{"formula": "YCo4Ni", "sg": "P6/mmm", "xc": "DFT (r2SCAN)", "formation enthalpy [eV atom⁻¹]": -0.10}
{"formula": "C₄H₂S₄", "sg": "P1, #1", "xc": "rev-vdW-DF2", "formation enthalpy [eV atom⁻¹]": 0.21}
{"formula": "YbGa", "sg": "Pm-3m", "xc": "DFT (r2SCAN)", "formation enthalpy [eV atom⁻¹]": -0.61}
{"formula": "BeNb₂GdB₅", "sg": "P6₃/mmc, #194", "xc": "DFT (r2SCAN)", "formation enthalpy [eV atom⁻¹]": -0.73}
{"formula": "PdAgF₆", "sg": "P1̄, #2", "xc": "DFT-PBE", "formation enthalpy [eV atom⁻¹]": -1.23}
{"formula": "yttrium monobromide", "sg": "P2₁/m, #11", "xc": "r2SCAN+rVV10", "formation enthalpy [eV atom⁻¹]": -1.44}
{"formula": "LiAgMn2O5", "sg": "C2/m", "xc": "r2SCAN+U", "formation enthalpy [eV atom⁻¹]": -1.66}
{"formula": "sodium ferrate(V)", "sg": "P2/c, #13", "xc": "r2SCAN+U", "formation enthalpy [eV atom⁻¹]": -1.54}
{"formula": "MnNi2N", "sg": "Pbcm", "xc": "r2SCAN+rVV10", "formation enthalpy [eV atom⁻¹]": -0.25}
{"formula": "MnK₂S₂", "sg": "Ibam, #72", "xc": "DFT-PBE", "formation enthalpy [eV atom⁻¹]": -1.04}
{"formula": "AlPtRuSc", "sg": "F4̄3m, #216", "xc": "DFT (r2SCAN)", "formation enthalpy [eV atom⁻¹]": -1.03}
{"formula": "cobalt gallate", "sg": "Imma, #74", "xc": "r2SCAN+U+rVV10", "formation enthalpy [eV atom⁻¹]": -1.93}